gas-phase reaction MoOF → MoF + O by a collision-limit estimate on CCSD(T)//PBE0-D3(BJ) with Lindemann falloff (remark: not checked against measurements) => log10 of an upper bound on the rate constant in s⁻¹ at 300 °C, in 100 Pa of N₂ -47.9